Computed values

[r²SCAN+rVV10//rev-vdW-DF2] the reaction CH3CH2CHCH2* → CH3CHCHCH2* + H* on Rh(211) (remark: not checked against measurements; the slab's lower magnetic state isn't used): reaction energy (each species adsorbed separately) = -0.60 eV
[r²SCAN-D4//ωB97X-D3(BJ)] gas-phase ion-pair formation e⁻ + HNEtMe → NHEt⁺ (rearranged) + CH3⁻ + e⁻, parent molecule: ethylmethylamine (remark: not checked against measurements): thermochemical threshold energy at 0 K = 8.64 eV
[ωB97M-V//ωB97X-D3(BJ) (ωB97X-V for some structures)] oxidative addition Ru(C₆H₆)(g) + HCl(g) → RuH(C₆H₆)Cl(g) (remark: this method missed its lab check on transition metals' reaction enthalpies): reaction enthalpy at 298 K = -218.2 kJ/mol, Gibbs energy of reaction at 100 °C and 1 bar = -168.6 kJ/mol, Gibbs energy of reaction at 200 °C and 1 bar = -154.7 kJ/mol, Gibbs energy of reaction at 300 °C and 1 bar = -140.7 kJ/mol, Gibbs energy of reaction at 400 °C and 1 bar = -126.8 kJ/mol
[DD-RSH-CAM] cubic strontium titanium oxide (Pm3̄m), F on the O site (FO): distance from the F atom to its nearest neighbour, Ti (charge +1) = 2.11 Å, displacement of the F atom from the lattice site (charge +1) = 0.01 Å
[r²SCAN+rVV10] lutetium-doped wurtzite Al₀.₇₅Sc₀.₂₅N (12.5% of cation sites), zero external stress, random alloy modelled by one Al₃₀Sc₁₂Lu₆N₄₈ SQS: volume per cation site = 23.72 Å³, c/a ratio = 1.513, mean internal parameter u = 0.3991
[RPBE ΔSCF on r²SCAN+rVV10 geometries] bare NiAl(110), surface Al atom (bonded to 6 Ni and 4 Al, and to Cl of the adsorbate; level with the adsorbate-free surface's top heavy atom; one of 2 alike) beside reacted SiH3Cl (split into SiH3 (on Ni) and Cl (on Al and Ni)), coverage 1.08 per nm² (remark: its lab check passed, but had no case like this; other products may be lower): core-level Al 2p3/2 binding-energy shift (relative to the substrate's own line) = 0.30 eV
[PBEsol (partly with r²SCAN force constants) + T-matrix and Boltzmann transport] zinc-blende gallium(III) phosphide, H on the P site (HP), charge state +2, off-center H, free-carrier scattering neglected, defect concentration 1×10²⁰ cm⁻³ (remark: the same calculation in r2SCAN missed its lab check on dopants that give free carriers; the defect's scattering is probably a little low; rough, as an atom is too loosely held to be harmonic): lattice thermal conductivity at 200 K = 26.8 W/(m K), lattice thermal conductivity at 400 K = 16.5 W/(m K), lattice thermal conductivity at 600 K = 12.3 W/(m K)
[r²SCAN+rVV10] (Mg, Zr)-codoped wurtzite AlN (25% and 25% of cation sites, respectively) with the dopants ordered into continuous columns parallel to c, no applied stress or strain, modeled with an Al₂₄Mg₁₂Zr₁₂N₄₈ cell: effective coordination number of Al = 4.0, mean bond length of Al = 1.904 Å, effective coordination number of Mg = 3.9, mean bond length of Mg = 2.086 Å, effective coordination number of Zr = 4.2, mean bond length of Zr = 2.093 Å
[transition-state theory on rev-vdW-DF2//r²SCAN+rVV10] α-cristobalite SiO₂(101) with single silanols (one OH per surface Si) at 4.9 per nm², reaction O-SiMe3* + NH2 → O-SiMe2(CH2)* + NH3 (hydrogen abstraction by a radical; following O-H* + SiMe3(NMe2) → O-SiMe3* + HNMe2; the grafted Si is bonded to one O of the surface), cell cross-section 1.63 nm² parallel to the surface (remark: not checked against measurements; depends on whether the radical takes a hydrogen bond): log10 of the rate of crossing the barrier in s⁻¹ (from the gas at 1 Torr, per free site, 100 °C) = 3.2, log10 of the rate of crossing the barrier in s⁻¹ (from the gas at 1 Torr, per free site, 200 °C) = 3.2, log10 of the rate of crossing the barrier in s⁻¹ (from the gas at 1 Torr, per free site, 300 °C) = 3.2, log10 of the rate of crossing the barrier in s⁻¹ (from the gas at 1 Torr, per free site, 400 °C) = 3.3, log10 of the rate constant of crossing the barrier in s⁻¹ (from the adsorbed state, 100 °C) = 8.2, log10 of the rate constant of crossing the barrier in s⁻¹ (from the adsorbed state, 200 °C) = 9.2
[optB88-vdW//rev-vdW-DF2] surface reaction CHCC_ads → CH_ads + C2_ads on NbSi₂(101̄2), Si termination (remark: the same calculation in rev-vdW-DF2 missed its lab check; the surface itself rearranges): activation barrier from the adsorbed reactant = 1.39 eV
[rev-vdW-DF2] CoSi(100) slab with one N atom substituted at the Si site 4.4 Å below its Co/Si-terminated surface: height of N above the clean surface's top atoms = -4.66 Å, displacement of N from the lattice site = 0.55 Å, distance from N to the nearest Co = 1.85 Å, Bader charge of N = -0.82 e, largest displacement of a host atom = 0.12 Å
[r2SCAN] a-InGaZnO₄, Zn atom (neighbours O at 1.94, 1.97 and 2.06 Å; nearest metal Zn at 3.19 Å; 1.72 Å from the defect) at an O vacancy (charge +2; the missing O was bonded to 3 In and 1 Zn; nearest metals Zn at 1.7 Å, In at 2.2 Å, In at 2.3 Å, Ga at 3.1 Å and Ga at 3.3 Å) (remark: not checked against measurements; a learned potential made the glass; includes a lasting rearrangement of the glass; without the cell's charged background, about 0.2 eV higher per unit of positive charge; with the core hole its sign may differ): initial-state Zn 1s binding-energy shift (relative to its element's mean in the defect-free film) = 1.16 eV, initial-state Zn 1s binding-energy shift (relative to the same atom without the defect) = 0.70 eV
[scalar-relativistic CCSD(T)] Ti + Te system (two neutral atoms in free space), collision: head-on, energy: CM frame, electronic state: lowest found (remark: not checked against measurements): distance of closest approach (at 3000 eV) = 0.4256 Å
[rev-vdW-DF2] MoCl₃ adsorbed on the (110) facet of Mo₅Si₃ with Si as the terminating layer: zero-point energy change on adsorption = 0.04 eV, net Bader charge on the adsorbate = -0.95 e, work function change on adsorption (one adsorbate per 1.01 nm²) = 0.55 eV, highest harmonic wavenumber of the adsorbate = 363 cm-1
[r2SCAN] SiO₂ on Si₀.₇₅Ge₀.₂₅(001) with the in-plane lattice parameter of the Si₀.₇₅Ge₀.₂₅ fixed to that of Si, Si dangling bond (backed by two Si and one Ge, a centre of the Pb family) near the interface, 0.9 Å into the Si0.75Ge0.25 from interface 1, total charge 0, reaction: Si-H + HCl → Si-Cl + H2 (remark: one path at one site in one model; not checked against measurements): forward barrier = 0.86 eV, reverse barrier = 1.72 eV, reaction energy (final less initial state) = -0.85 eV
[PW6B95-D3(BJ)//ωB97X-D3(BJ)] the product complex of the gas-phase ligand exchange In(CH3)3 + SiCl4 → In(CH3)2Cl + SiCl3CH3, singlet (remark: not checked against measurements): enthalpy at 298 K relative to the separated reactants = -122.0 kJ/mol